Se-substitutional Nb in freestanding ML 2H-WSe₂ was studied in r2SCAN+rVV10 (remark: a lower bound, as the guest's own compounds aren't counted; not checked against measurements), where its formation energy when neutral (W-rich, with Nb from bcc Nb) equals 3.50 eV and its formation energy when neutral (Se-rich, with Nb from bcc Nb) equals 4.31 eV.

Pt substitution at Mo paired with a neighbouring H adatom, free-standing 2D 2H-MoS₂ was studied in rev-vdW-DF2 (remark: not checked against measurements), where its formation energy when neutral (from fcc Pt, H2 gas and bcc Mo) equals 4.41 eV.